DFT results

Ag3AlLa2 (Cm, monoclinic); LDA (remark: doubtful: it includes the strain energy of another functional's geometry); ΔEf: -0.34 eV/atom
CsNO2 (Imm2, orthorhombic); GAM; ΔEf: -0.88 eV/atom; vs experiment: CsNO2 (Pm-3m): formation enthalpy -0.921 eV/atom (298 K)
Cu5Sn (R32, rhombohedral); PET-OMat-S (machine-learned potential); ΔEf: 0.02 eV/atom
Sr2Mg4Pt2SnPb (Amm2); N12; ΔEf: -0.43 eV/atom